Computed values

rutile titanium dioxide (P42/mnm, #136), Mn atom occupying a Ti lattice site (Mn_Ti), charge +1, spin 2, about C1 symmetry, nucleus: Ti with 6 O at 1.91 to 2.07 Å, 2.92 Å from the atom with the most spin, mean of 2 alike / PBEsol on HSE06 geometries (remark: hardly checked against measurements for such a metal; a lower, rearranged state exists) / isotropic HFCC of titanium-47 -1.82 MHz / A_dip(⁴⁷Ti) (A∥ = A_iso + 2A_dip) -0.23 MHz